Simulation summary

We ran r²SCAN on r²SCAN+rVV10 geometries on a surface O atom (bonded to H and 2 Hf; donating an H bond to O; 0.2 Å below the adsorbate-free surface's top heavy atom) beside the adsorbed product of the step O-HfCl3* + H2O → O-HfCl2(OH)* + HCl (earlier: HfCl4 binds at O-H and loses Cl as HCl) on HfO2(001) (monoclinic, hydroxylated, bridging OH at 7.6 nm⁻²) (coverage = 0.95/nm2) (remark: the product may have lower forms) and found that its Bader charge of O (ground state) is -1.33 e and its Bader charge of O (with the core hole, counting its charge) is -0.82 e. When Sc on Zr's site next to a vacancy of O in monoclinic ZrO2 in P21/c (charge -1, on the O site with 4 Zr at 2.15 to 2.27 Å) is calculated with r²SCAN (remark: the vacancy's electrons may be shared out unevenly), the Bader charge of O (one atom 4.2 Å from the defect's centre) is -1.30 e. When a surface O atom (bonded to H and Si, and to Al of the adsorbate; level with the adsorbate-free surface's top heavy atom) beside the adsorbed product of the step O-AlMe(OiPr)* → O-AlHMe* + Me2C=O (earlier: AlMe2(OiPr) monomer binds at O-H and loses Me as CH4) on (101) surface of α-cristobalite SiO2 with a single-silanol density of 4.9 nm⁻² (coverage = 0.61/nm2) is calculated with r²SCAN on r²SCAN+rVV10 geometries (remark: the product may have lower forms), the Bader charge of O (ground state) is -1.57 e and the Bader charge of O (with the core hole, counting its charge) is -0.97 e. We ran r²SCAN on the complex formed by an O vacancy defect and a Ge-on-La substitution in A-type lanthana (charge -1, on the O site with 4 La at 2.37 to 2.45 Å, atom: O with 1 Ge at 2.08 Å and 5 La at 2.60 to 2.92 Å, 2.1 Å from the defect) and found that its Bader charge of O (ground state) is -1.39 e and its change in the Bader charge of O (from the perfect crystal) is 0.05 e.